Simulation summary

r2SCAN gives F trapped at a vacancy of C in niobium carbide (NbC) (Fm-3m, #225) (F coordinated by 6 Nb and 12 C) (remark: not checked against measurements) a ZPE-uncorrected E_bind(F_i–vacancy) with attraction taken as positive of 4.11 eV and a vacancy trapping energy of interstitial fluorine with zero-point correction (positive when trapping is favorable) of 4.12 eV.